| formula | system | theory | remark | mean energy of the second-lowest minority-spin Mn d level in the conduction band (above the valence band edge) [eV] | bottom of the second-lowest minority-spin Mn d level in the conduction band (above the valence band edge) [eV] | top of the second-lowest minority-spin Mn d level in the conduction band (above the valence band edge) [eV] | filling of the second-lowest minority-spin Mn d level in the conduction band [%] | share on Mn of the second-lowest minority-spin Mn d level in the conduction band [%] |
|---|---|---|---|---|---|---|---|---|
| β-phase Ga2O3 (C2/m) at a doping level of 1.6×10²¹ cm⁻³ (Mn substituting for 4.17% of the Ga atoms) | periodic supercell, dopant charge state q = 0, site next to 6 O, undoped r2SCAN cell parameters, site point group m, SOC not included | LAK on r2SCAN geometries | not checked against measurements; another form is close in energy, and other methods may prefer it | 5.30 | 5.10 | 5.41 | 0.0 | 65 |